DFT results

When the recoil ejection of F from the surface of reconstructed clean monoclinic HfO$_{2}$(001) in which each replaced O then gave way to 2 F, at 0.9 per nm² (outermost F atom with 2 F-Hf bonds to the surface, 8.717 eV recoil along the outward surface normal, 1.06 nm² cell, 0 K, single trajectory) is calculated with r2SCAN molecular dynamics (remark: the fragment may still share charge with the slab where its flight was stopped), the gain in potential energy (at 55.91 fs) is 6.31 eV.
When the reaction O-Ta(NMe2)4* + H2O + H2O → O-Ta(NMe2)3(OH)* + HNMe2 + H2O (co-reactant's ligand exchange; following O-H* + Ta(NMe2)5 → O-Ta(NMe2)4* + HNMe2; the grafted Ta is bonded to one O of the surface) on α-cristobalite SiO$_{2}$(101) surface with 4.9 single silanol groups/nm² (lateral cell size 1.63 nm²) is calculated with rev-vdW-DF2//r2SCAN+rVV10 (remark: not checked against measurements), the co-adsorption energy of both molecules before reaction (negative if bound) is -1.15 eV, the reaction energy (from the separated reactants to the separated products) is -0.37 eV, the reaction energy (from the separated reactants to the separated products, at the best site found) is -0.61 eV, the reaction energy (from the separated reactants to the adsorbed products, before desorption) is -1.62 eV and the desorption energy of both gaseous products is 1.25 eV.